Computed values

With transition-state theory on r2SCAN+rVV10, we obtain for the reaction Si3H8(g) → SiH(SiH3)2* + H* (dissociative adsorption) at the two atoms of the upper terrace's last dimer (bare Si and bare Si) on otherwise H-covered Si(001)-2×1 with rebonded SB steps (4.73 nm² cell) (remark: this method missed its lab check on barriers) a log k (base 10, s⁻¹) referenced to the adsorbed state, T = 800 °C of 11.3 and a log k (base 10, s⁻¹) referenced to the adsorbed state, T = 1000 °C of 11.5.